HgZnSe2 (I-42d)
functional: Stillinger-Weber (force field)
bulk modulus K: 58 GPa

LaInSiGe (No. 156)
functional: hybrid DFT (HSE06)
bulk modulus K: 66 GPa

HfNbSe2Te2 (No. 164)
functional: rVV10
bulk modulus K: 36 GPa

In2AlGaS6 (No. 1)
functional: PET-MAD-S 1.6 (machine-learned potential)
bulk modulus K: 32 GPa

Nb2PbC (No. 194)
functional: hybrid DFT (HSE06)
bulk modulus K: 165 GPa

ZrCoAl5 (No. 123)
functional: DFT (PBEsol)
bulk modulus K: 119 GPa

Sr4CdO5 (No. 139)
functional: MACE-MPA-0 (machine-learned potential)
bulk modulus K: 88 GPa

InAl2GaTeSe3 (Cm)
functional: PET-OMat-S+D3(BJ) (machine-learned potential)
bulk modulus K: 26 GPa

ZrAg5O3 (P31m)
functional: DFT (r2SCAN)
bulk modulus K: 85 GPa

TaNbRu4Co2 (I4/mmm)
functional: SevenNet-0 (machine-learned potential)
bulk modulus K: 249 GPa

double perovskite Sr2AlTaO6 (No. 225)
functional: DFT (PBEsol)
bulk modulus K: 184 GPa

Ti6Co4CuAg (No. 139)
functional: EAM (force field)
remark: doubtful: it relaxed to a cell whose proportions differ from the given one's by over 8%
bulk modulus K: 120 GPa

NiAu3Al8 (Pm-3m)
functional: PET-OMat-S (machine-learned potential)
bulk modulus K: 110 GPa

Na2ThBr3Cl3 (No. 157)
functional: vdW-DF2
bulk modulus K: 13 GPa

Cs2Li4BrCl5 (No. 121)
functional: PET-OMAD-S (machine-learned potential)
bulk modulus K: 22 GPa

FrCsRhF5 (No. 47)
functional: HSEsol
bulk modulus K: 27 GPa